DFT results

GGA-PBE run on GeSi3O8 (space group C2/m) finished: mean electron effective mass = 0.44 m_e
HSE06@PBE run on CsRbSiBrI5 (space group Imm2), +2.4% biaxial strain in the (001) plane finished: theoretical smallest direct gap = 1.195 eV
PET-OMat-S (machine-learned potential) run on BaSrTi2O6 (space group P4/mmm), +1.5% uniaxial strain along [001] finished: volume = 12.8 Å³/atom
r2SCAN meta-GGA run on Sn2CSi (space group P-4m2) (remark: without LO-TO splitting) finished: highest zone-center phonon frequency = 495 cm-1
r2SCAN meta-GGA run on LaScGa2O6 (space group I-42m) finished: density = 6.346 g/cm³, mean distance to the nearest neighbour = 2.025 Å, lattice constant a = 5.364 Å, lattice constant c = 7.627 Å, mean distance from the Sc site to its 4 nearest neighbours = 2.161 Å
RPBE run on SnSb2Se2Te2, atomically thin sheet, uniaxial ε = +3.2% along the shortest lattice translation (remark: doubtful) finished: ionization energy = 4.57 eV
GGA-PBE run on In2Ga5As7 (space group Cm), Cm order with 38% unlike pairs finished: energy relative to the Cm order with 48% unlike pairs = 2.413 meV/atom
GGA-PBEsol run on CaIrO3-type Ga2O3 (space group Cmcm) finished: energy relative to the C2/m structure = 254.8 meV/atom
DFT-LDA run on MoSiC2 (space group P-4m2), biaxially strained by +3% in the (001) plane (remark: doubtful) finished: energy relative to the unstrained cell = 17.38 meV/atom
GGA-PBE run on HfZr2NbO8 (space group P-4m2), +1.5% biaxial strain in the (001) plane finished: lattice constant a = 3.654 Å, lattice constant c = 10.36 Å, density = 6.984 g/cm³, mean distance to the nearest neighbour = 2.080 Å, shortest distance from Zr to its first shell of neighbours = 2.089 Å, longest distance from Zr to its first shell of neighbours = 2.091 Å
DFT-LDA run on YAl2N3 (space group P3m1) finished: theoretical smallest direct gap = 2.593 eV
SevenNet-l3i5 (machine-learned potential) run on brownmillerite Sr2In2O5, -1% uniaxial deformation along [001] finished: energy relative to the unstrained cell = 0.610 meV/atom, uniaxial stress, positive in tension = -1.204 GPa
r2SCAN meta-GGA run on neodymium monotelluride (space group Fm-3m) finished: net magnetic moment = 1.84 μB/atom
vdW-DF-C09 run on Tl4Ga4SSe7 (space group Pm), +1% biaxial strain in the (001) plane finished: theoretical band gap = 0.00 eV
MACE-MPA-0 (machine-learned potential) run on TaWN2 (space group Cm), +1.6% biaxial strain in the (001) plane finished: volume = 12.1 Å³/atom
GW (G₀W₀@PBE) run on BaAg2S2 (space group P-3m1) finished: theoretical smallest direct gap = 1.613 eV